SevenNet-l3i5 (machine-learned potential) predicts that hexagonal sodium copper selenide NaCuSe (space group P-6m2) (remark: without LO-TO splitting) has a top optical phonon of 212 cm⁻¹.